C$_{10}$H$_{6}$Te$_{2}$ in P-1, #2
functional: r²SCAN+rVV10 shifted to the HSE06 gap
refractive index at 589 nm (at 11° from b): 1.96
refractive index at 589 nm (at 5° from a): 2.26
refractive index at 589 nm (nearly perpendicular to the ab plane): 2.94

Ba1 Co1 O6 Se2 in Pnma, #62
functional: r²SCAN+U shifted to the HSE06 gap
refractive index at 589 nm (along a): 1.92
refractive index at 589 nm (along b): 1.96
refractive index at 589 nm (along c): 1.87